DFT results

With r2SCAN+rVV10, we obtain for Co2MnGe(110) [Fm-3m] with a Co2MnSi(110) [Fm-3m] overlayer a work of separation of 5.10 J/m², a shortest distance across of 2.40 Å and a contact potential of 0.0636 eV.
Calculations on GaAs(110) [F-43m] with a KAs(001) [P2_12_12_1] overlayer with r2SCAN+rVV10 yield a work of separation of 0.275 J/m², a shortest distance across of 3.22 Å and an interface dipole of -1.90 eV.
With r2SCAN+rVV10 with HSE06 band edges, we obtain for BaTe2(112) [I4/mcm] on K2PtCl4(001) [P4/mmm], lattice match 2 a valence offset (film less substrate) of 2.54 eV and a conduction offset (film less substrate) of 0.549 eV.
With r2SCAN+rVV10, we obtain for W(110) [Im-3m] with an IrSi(011) [Pnma] overlayer a work of separation of 4.42 J/m², a shortest distance across of 2.43 Å and a contact potential of -0.162 eV.
Calculations on Fm-3m Al(111) on I4/m Nb5Te4(110) with r2SCAN+rVV10 yield a work of separation of 0.953 J/m², a shortest distance across of 2.79 Å and a contact potential of 0.183 eV.
Calculations on Ba2PbO4(001) [I4/mmm] with a MnO2(100) [P4_2/mnm] overlayer with r2SCAN+rVV10 yield a work of separation of 0.867 J/m², a shortest distance across of 2.61 Å and an interface dipole of 3.24 eV.
With r2SCAN+rVV10, we obtain for TlInTe2(211) [I4/mcm] with a TaN(100) [Fm-3m] overlayer (remark: this method failed a lab check: work of separation) a work of separation of 1.01 J/m².
With r2SCAN+rVV10 with HSE06 band edges, we obtain for BaSrTi2O6(100) [I4mm] [perovskite (110)] on La2Hf2O7(110) [Fd-3m] a valence offset (film less substrate) of 0.737 eV and a conduction offset (film less substrate) of -1.86 eV.
Calculations on Ti5CN4 (R-3m) with r²SCAN yield a density of 5.31 g/cm³, an energy above competing phases of 11 meV/atom, a cohesive energy of 6.78 eV/atom and a states at Fermi level of 0.39 per eV per atom.
With r2SCAN+rVV10 with HSE06 band edges, we obtain for Rb2Se(110) [Fm-3m] on AlInP2(112) [P-4m2] [zincblende (110)], lattice match 4 a valence offset (film less substrate) of -0.703 eV and a conduction offset (film less substrate) of -0.259 eV.
With r2SCAN+rVV10, we obtain for InGaP2(100) [P-4m2] [zincblende (110)] with a SrTiO3(110) [Pm-3m] overlayer a work of separation of 1.24 J/m², a shortest distance across of 1.97 Å and an interface dipole of -1.87 eV.
Calculations on MgAl2O4(110) [Fd-3m] with an YGa2(10-11) [P6/mmm] overlayer with r2SCAN+rVV10 yield a shortest distance across of 2.06 Å and an interface dipole of 0.263 eV.
Calculations on the interface of InxAl1−xAs (x = 0.0625) with AlxGa1−xAs (x = 0.375), (001) orientation, at the in-plane lattice constant of GaAs with HSE06 with spin–orbit coupling yield an electron barrier from the first layer into the second of 0.183 eV, a hole barrier from the first layer into the second of -0.293 eV, a calculated first layer's gap of 1.92 eV and a calculated second layer's gap of 1.81 eV.
With r2SCAN+rVV10, we obtain for monolayer PtTe2 on Ti3C2Cl2 a unrelaxed work of separation of 0.236 J/m², a spacing of 3.60 Å, a work function of the contact of 4.53 eV and a change of vacuum level on adding the sheet of 0.108 eV.
Calculations on CdCN2(01-12) [R-3m] on CaO(100) [Fm-3m] with r2SCAN+rVV10 with HSE06 band edges yield a valence offset (film less substrate) of 0.446 eV and a conduction offset (film less substrate) of -1.27 eV.
Calculations on Fm-3m Al(111) on Pna21 ZnGeN2(100) with r2SCAN+rVV10 (remark: this method failed a lab check: work of separation) yield a work of separation of 1.98 J/m².